| compound | space group | system | functional | substitution energy [eV] |
|---|---|---|---|---|
| Sn2ZrF8 | C2/m | Bi substituting for Sn, 1 in 6 | rVV10 | 1.88 |
| Zr₅CuSb₃ | P6₃/mcm, hexagonal | Li_Cu defect, 1 out of 4 | SevenNet-0 (machine-learned potential) | 0.50 |
| ZrTa₂Si₂ | P4/mbm, tetragonal | Hf_Zr defect, 1 out of 6 | PBEsol | -0.03 |
| pyrite iridium dioxide | - | Se_O defect, 1 out of 16 | SevenNet-l3i5 (machine-learned potential) | 3.96 |